Computed values

ZrSi7C8 (P3m1) / DFT (PBE) / mass per unit volume 3.568 g cm⁻³ / average nearest-neighbor distance ⟨d_NN⟩ 1.904 Å / lattice parameter a 6.340 Å / unit-cell parameter c 5.132 Å / average bond length from Si to its 4 closest atoms 1.911 Å / average bond length from Zr to its 4 closest atoms 2.139 Å
ordered Hf0.75Zr0.25Ge0.5Si1.5 (C2) / DFT (PBEsol) / mass per unit volume 7.993 g cm⁻³ / average nearest-neighbor distance ⟨d_NN⟩ 2.648 Å / lattice parameter a 8.942 Å / b-axis lattice constant 8.633 Å / unit-cell parameter c 5.062 Å / lattice angle β of the conventional cell 90.01 degrees
Hf3SnS5Se2Te (Cm) / DFT (PBE) / mass per unit volume 5.929 g cm⁻³ / average nearest-neighbor distance ⟨d_NN⟩ 2.609 Å / lattice parameter a 13.07 Å / b-axis lattice constant 7.525 Å / unit-cell parameter c 7.651 Å / lattice angle β of the conventional cell 125.0 degrees
Al5GaP6 (C2/m) / DFT (PBE) / mass per unit volume 3.286 g cm⁻³ / average nearest-neighbor distance ⟨d_NN⟩ 2.527 Å / lattice parameter a 13.17 Å / b-axis lattice constant 3.604 Å / unit-cell parameter c 8.585 Å / lattice angle β of the conventional cell 104.5 degrees
HfSiO4 (I4_1md) / DFT (r2SCAN) / mass per unit volume 7.402 g cm⁻³ / average nearest-neighbor distance ⟨d_NN⟩ 1.804 Å / lattice parameter a 6.382 Å / unit-cell parameter c 5.961 Å / average bond length from Si to its 6 closest atoms 1.840 Å / average bond length from Hf to its 6 closest atoms 2.051 Å; vs measured: HfSiO4 (tetragonal, I41/amd): density 7 g/cm³ (298 K)
Ga4TlRb3Se4Te4 (C222) / DFT (PBEsol) / mass per unit volume 5.491 g cm⁻³ / average nearest-neighbor distance ⟨d_NN⟩ 2.730 Å / lattice parameter a 11.56 Å / b-axis lattice constant 12.10 Å / unit-cell parameter c 6.771 Å / average bond length from Tl to its 10 closest atoms 3.504 Å
Fe3NiO4 (Pm-3m) / DFT (PBE) / mass per unit volume 6.090 g cm⁻³ / average nearest-neighbor distance ⟨d_NN⟩ 2.147 Å / lattice parameter a 4.293 Å / average bond length from Fe to its 6 closest atoms 2.147 Å / average bond length from Ni to its 6 closest atoms 2.147 Å
Sc3AlO6 (R3) / DFT (PBEsol) / mass per unit volume 4.004 g cm⁻³ / average nearest-neighbor distance ⟨d_NN⟩ 1.971 Å / lattice parameter a 5.185 Å / unit-cell parameter c 13.78 Å / average bond length from Sc to its 6 closest atoms 2.115 Å / average bond length from Al to its 6 closest atoms 1.945 Å
ordered Mg0.5Zn0.125Hg0.375Se0.25Te0.75 (Cm) / DFT (PBE) / mass per unit volume 5.339 g cm⁻³ / average nearest-neighbor distance ⟨d_NN⟩ 2.703 Å / lattice parameter a 12.69 Å / b-axis lattice constant 9.094 Å / unit-cell parameter c 9.098 Å / lattice angle β of the conventional cell 90.11 degrees
Nb4Ta4C7P (Imm2) / DFT (PBE) / mass per unit volume 10.30 g cm⁻³ / average nearest-neighbor distance ⟨d_NN⟩ 2.271 Å / lattice parameter a 5.863 Å / b-axis lattice constant 6.203 Å / unit-cell parameter c 10.73 Å / average bond length from P to its 6 closest atoms 2.427 Å
ordered Sn0.5Si0.5O2 (I4_1md) / DFT (PBEsol) / mass per unit volume 5.811 g cm⁻³ / average nearest-neighbor distance ⟨d_NN⟩ 1.813 Å / lattice parameter a 6.381 Å / unit-cell parameter c 5.916 Å / average bond length from Si to its 6 closest atoms 1.843 Å
AlScO3 (R32) / DFT (PBE) / mass per unit volume 3.858 g cm⁻³ / average nearest-neighbor distance ⟨d_NN⟩ 1.973 Å / lattice parameter a 5.107 Å / unit-cell parameter c 13.71 Å / average bond length from Al to its 6 closest atoms 1.971 Å; vs measured: AlScO3 (perovskite, Pnma): density 4.28 g/cm³
Al4Ru3Ni (Im-3m) / DFT (PBEsol) / mass per unit volume 7.595 g cm⁻³ / average nearest-neighbor distance ⟨d_NN⟩ 2.555 Å / lattice parameter a 5.901 Å / average bond length from Ru to its 8 closest atoms 2.555 Å / average bond length from Ni to its 8 closest atoms 2.555 Å
Ga2AlPtEu (C2) / DFT (PBEsol) / mass per unit volume 8.888 g cm⁻³ / average nearest-neighbor distance ⟨d_NN⟩ 2.614 Å / average bond length from Ga to its 4 closest atoms 2.583 Å / average bond length from Al to its 4 closest atoms 2.570 Å
ordered Sn0.125Si0.375Ge0.5 (P-43m) / DFT (PBE) / mass per unit volume 4.314 g cm⁻³ / average nearest-neighbor distance ⟨d_NN⟩ 2.472 Å / lattice parameter a 5.748 Å / average bond length from Si to its 4 closest atoms 2.453 Å / average bond length from Sn to its 4 closest atoms 2.604 Å
Sc3S2N (Immm) / DFT (PBE) / mass per unit volume 3.756 g cm⁻³ / average nearest-neighbor distance ⟨d_NN⟩ 2.397 Å / lattice parameter a 3.425 Å / b-axis lattice constant 5.021 Å / unit-cell parameter c 10.95 Å / average bond length from S to its 6 closest atoms 2.607 Å